Computed values

BeB2S4 (No. 82)
functional: HSEsol
net spin moment: 0.00 μB per atom

NaHfOsH6 (F-43m)
functional: r2SCAN
net spin moment: 0.09 μB per atom

SrZnSb2 (No. 62)
functional: PBE
net spin moment: 0.00 μB per atom

CsBaSb (No. 216)
functional: r2SCAN
net spin moment: 0.00 μB per atom

Mg3BeB5 (No. 189)
functional: PBE
net spin moment: 0.00 μB per atom

BaFeON (Cmcm)
functional: r2SCAN+rVV10
net spin moment: 0.00 μB per atom

ThHfN2 (R-3m)
functional: r2SCAN
net spin moment: 0.00 μB per atom

Li2CoInO4 (C2/m)
functional: r2SCAN
net spin moment: 0.00 μB per atom

strontianite (SrCO3) (Pnma)
functional: r2SCAN
net spin moment: 0.00 μB per atom

MoCr3Si8 (No. 123)
functional: r2SCAN
net spin moment: 0.00 μB per atom

Li3AgI4 (No. 215)
functional: HSEsol
net spin moment: 0.00 μB per atom

CoHfF6 (No. 149)
functional: r2SCAN+U
remark: the magnetic order is undecided
net spin moment: 0.00 μB per atom